Formula	Symmetry	Method	Result
Ta5S8	P6_3/mmc, hexagonal	r2SCAN meta-GGA	average partial charge on tantalum by Bader partitioning 1.67 e; average partial charge on sulfur by Bader partitioning -1.04 e
Ba2Au4Sn3Sb	P-4m2, tetragonal	r2SCAN meta-GGA	average partial charge on barium by Bader partitioning 1.33 e; average partial charge on gold by Bader partitioning -0.92 e; average partial charge on tin by Bader partitioning 0.33 e; average partial charge on antimony by Bader partitioning 0.01 e
BaCd2AsP	P3m1, trigonal	r2SCAN+rVV10	average partial charge on barium by Bader partitioning 1.34 e; average partial charge on cadmium by Bader partitioning 0.52 e; average partial charge on arsenic by Bader partitioning -1.15 e; average partial charge on phosphorus by Bader partitioning -1.22 e
Eu3P3N7	P2/c, monoclinic	r2SCAN meta-GGA	average partial charge on europium by Bader partitioning 1.52 e; average partial charge on phosphorus by Bader partitioning 3.57 e; average partial charge on nitrogen by Bader partitioning -2.18 e
Ba3Sr4(BO3)3F5	P63mc	r2SCAN meta-GGA	average partial charge on barium by Bader partitioning 1.65 e; average partial charge on strontium by Bader partitioning 1.67 e; average partial charge on boron by Bader partitioning 2.37 e; average partial charge on oxygen by Bader partitioning -1.61 e; average partial charge on fluorine by Bader partitioning -0.86 e
Y2GaGe	P2_1/m, monoclinic	r2SCAN meta-GGA	average partial charge on yttrium by Bader partitioning 1.55 e; average partial charge on gallium by Bader partitioning -1.36 e; average partial charge on germanium by Bader partitioning -1.73 e
Mg6NiFeO8	Pmmm	r2SCAN+U	average partial charge on magnesium by Bader partitioning 1.75 e; average partial charge on nickel by Bader partitioning 1.24 e; average partial charge on iron by Bader partitioning 1.39 e; average partial charge on oxygen by Bader partitioning -1.64 e
Sc4SnS2	Cmcm, orthorhombic	r2SCAN meta-GGA	average partial charge on scandium by Bader partitioning 1.36 e; average partial charge on tin by Bader partitioning -1.95 e; average partial charge on sulfur by Bader partitioning -1.74 e